Computed values

- CrTiN2 in R-3m: r2SCAN σ_abs/V for a small spherical nanoparticle in water at λ = 400–700 nm 15 μm²/μm³, σ_abs/V for a small spherical nanoparticle in water at λ = 700–1350 nm 11 μm²/μm³
- AlPt6Sr2P in R-3m: r2SCAN unscreened plasma energy of the conduction electrons 2.83 eV, minimum unscreened plasma energy over polarizations 1.55 eV, solar energy absorption of an opaque layer 46 %, luminous transmittance of a 10 nm thick film 26 %, bandwidth of hyperbolic dispersion 0.00 eV, average interband ε₂ between 800 and 2500 nm 28
- Sn2AlZnAs4 in I-42m: r2SCAN+rVV10 zinc electric field gradient (Vzz) 1.74 ×10²¹ V/m², ηQ(Zn) 0.00, magnitude of CQ(Zn) 5.13 MHz, highest ν_NQR(Zn) 1.54 MHz, aluminum electric field gradient (Vzz) 0.74 ×10²¹ V/m², ηQ(Al) 0.00
- LaNbO6Te in P-1: r2SCAN shifted to the HSE06 gap 589 nm index of refraction with vibration direction nearly normal to (001) 2.11, refractive index at 589 nm in a direction 11° from the a axis 2.13, refractive index n at 12° from [010] (λ = 589 nm) 2.18
- rhodium vanadate in Cmcm: r2SCAN rate of change of the band gap with pressure 2.0 meV/GPa, theoretical volume deformation potential of the band gap aV -0.20 eV, inverse volume compressibility 100 GPa
- PtRuFeNb in Pmmm: r2SCAN unscreened plasma energy of the conduction electrons 4.91 eV, minimum unscreened plasma energy over polarizations 4.84 eV, first (lowest) plasmon energy 12.89 eV, solar energy absorption of an opaque layer 38 %, luminous transmittance of a 10 nm thick film 9 %, bandwidth of hyperbolic dispersion 0.00 eV
- GaCuTiSi in P4/nmm: r2SCAN Ga 4p electron count per atom (filled states) 2.2, centroid of the occupied Ga 4p PDOS (EF = 0) -3.74 eV, Si 3p electron count per atom (filled states) 3.1, centroid of the occupied Si 3p PDOS (EF = 0) -3.53 eV
- Al3CuSc2 in P63/mmc: r2SCAN σ_abs/V for a small spherical nanoparticle in water at λ = 400–700 nm 17 μm²/μm³, σ_abs/V for a small spherical nanoparticle in water at λ = 700–1350 nm 6.0 μm²/μm³